| formula | space group | case | method | remark | result |
|---|---|---|---|---|---|
| indium gallium zinc oxide (ZnInGaO₄) | R3m, #160 | Co atom occupying a Zn lattice site (Co_Zn) | DFT-r2SCAN | - | Bader charge of the Co atom in charge state +2 1.77 e; Bader charge of the Co atom in charge state +1 1.64 e; Bader charge of the Co atom in charge state 0 1.32 e |
| antipolar o-Hf₀.₅Zr₀.₅O₂ (Pbca) with 3.12% Mn cation substitution compensated by 1.56% vacancies on the O sublattice | - | zero stress, one Zr₁₆Hf₁₅MnO₆₃ special quasirandom structure (SQS) | r2SCAN+rVV10 | - | mean Bader charge on Mn atoms 1.51 e; mean Bader charge on Hf atoms 2.73 e; mean Bader charge on Zr atoms 2.69 e; mean Bader charge on O atoms -1.36 e |
| substitutional H on the Se site in freestanding InSe monolayer | - | - | DFT-HSE06 | a lower bound, as the guest's own compounds aren't counted; not checked against measurements | formation energy of the neutral defect under In-rich conditions, with μ_H referenced to H₂ gas 1.74 eV; formation energy of the neutral defect under Se-rich conditions, with μ_H referenced to H₂ gas 3.03 eV |
| fluorinated silica glass (SiOF) at 7 at.% F (simulated as Si₃₆F₈O₆₈) | - | one Xe atom, one amorphous cell, at its Si11O11 ring bottleneck, nearest atom 2.09 Å from the center in the gas-free matrix, minimum penetrant–matrix distance Xe–O 2.99 Å | r2SCAN+rVV10 | the glass is a bond-switching model | length of the activated jump 8.8 Å; maximum displacement of any glass atom between the initial and final states of the hop 0.9 Å; energy barrier for that single jump from its higher-energy side at coarser settings 1.36 eV; Em of that single hop from its lower-energy site (coarser settings) 1.69 eV |
| CO/Rh(211) | - | periodic surface cell of 1.07 square nanometres | rev-vdW-DF2 | at best metastable in rev-vdW-DF2; a forced packing, past saturation; may be far too high, as forms that rebuild the surface were set aside | WF at 17.8 per nm² 6.73 eV; mean Bader partial charge summed over each adsorbate, at 17.8 adsorbates per square nanometer -0.16 e |
| GaN (wurtzite), In content 33.3% of cation sites | - | σ = 0, Ga₃₂In₁₆N₄₈ SQS (one configuration), homogeneous P reversal, wurtzite → h-BN-like → inverted wurtzite | r2SCAN+rVV10 | - | cell volume per cation at the saddle point 24.70 Å^3; transition-state c/a ratio 1.404; calculated Eg (at the transition state) 1.16 eV |
| ruthenium (Ru) | P6₃/mmc, #194 | step running along the [1̄21̄0] direction on the (101̄0) facet, single-height step modelled by the stepped (202̄1) surface without reconstruction, terraces 8.5 Å across ending in two closely spaced planes, edge termination most favoured by PBEsol, whose most undercoordinated atom is 8-coordinate Ru | r2SCAN+rVV10 on rescaled PBEsol geometries | such dipoles came out smaller than the few measured ones | dipole moment per step-edge period μ_step (positive for a work function decrease) -0.049 D |
| HF adsorbed on the clean Nb(110) surface | - | coverage 0.81 per nm², reacted: split into F (on Nb) and H (on Nb), 1 F-H bond opened | vdW-DF2 | the same calculation in r2SCAN+rVV10 missed its lab check; other products may be lower | reactive adsorption energy relative to the gas-phase molecule (negative = exothermic) -2.94 eV |
| (111) surface of silicon with one H atop every top-layer Si atom | - | etch step (*Si)GeH3 → *SiH + GeH2(g) (GeH2 leaving), in-plane supercell area: 1.15 nm2 | ωB97M-V//r2SCAN+rVV10 with a CCSD(T) cluster correction | r2SCAN+rVV10 missed its lab check on barriers; a lower path may exist; the products lie above the transition state; the saddle covers only part of the step | activation energy 1.58 eV; overall barrier including desorption (largest rise from any state to a later one) 2.13 eV |
| tantalum at the coincidence-lattice interface between Mo(110) and the Si-terminated (111) face of cubic 3C-SiC | - | 0.84 nm² of interface per solute atom, surface cell ratio 6:5, relative rotation 19.5°, residual SiC strain 2.3% / 0.2% | RPBE | the same calculation in r2SCAN missed its lab check; an idealized interface, with no sites tried inside the SiC; includes a transfer of charge that parted faces wouldn't have | Rice-Wang ΔW_sep per solute, solute retained on the cleaved SiC surface (< 0 embrittling) 2.53 eV |
| Mg and V co-doped wurtzite AlN (16.7% and 8.33% of cation sites, respectively) | - | unstressed, one Al₃₆Mg₈V₄N₄₈ SQS, +P to −P along the lowest unconstrained path located, 48 f.u. switched | HSE06 on r2SCAN+rVV10 geometries | - | calculated Eg (at the transition state) 1.88 eV |
| rutile GeO2 | P42/mnm | B on O's site | DD-RSH-CAM | - | nearest-neighbor B-O distance (charge state +5) 1.45 Å; B displacement from the ideal lattice site, charge state +5 1.74 Å; nearest-neighbor B-O distance (charge state +3) 1.45 Å; B displacement from the ideal lattice site, charge state +3 1.94 Å; nearest-neighbor B-O distance (charge state +2) 1.45 Å; B displacement from the ideal lattice site, charge state +2 1.94 Å |
| gas-phase reaction CoCp(C2Me2)(CO) → CoCp(CO) + butyne | - | C2Me2: 2-butyne, butyne: 2-butyne | r2SCAN-D4//PBE0-D3(BJ) | this method missed its lab check | bond dissociation enthalpy, ΔH_298 126.9 kJ/mol |
| reaction W(cyclo[CCHCHCHCH])(Cp)* → W(Cp)* + cyclo[CCHCHCHCH]* on W(110) | - | - | RPBE//rev-vdW-DF2 | this method puts whole depositions too far uphill | energy change of the surface reaction, each species adsorbed on its own 0.27 eV |
| the gas-phase dissociation SbS2 → SbS + S | - | - | B2GP-PLYP-D3(BJ)//ωB97X-D3(BJ) | not checked against measurements | 0 K bond dissociation energy 2.42 eV |
| InSb | F-43m | antiphase boundary on (110), after sliding sideways from the ideal structure, under 2% tensile biaxial strain in the plane, repeated every 30 Å | DFT-r2SCAN | not checked against measurements; a shift away from the gap comes only from the repetition | calculated BGN 0.151 eV; valence band edge shift with respect to the perfect crystal 0.315 eV; CBM shift relative to the perfect crystal 0.164 eV |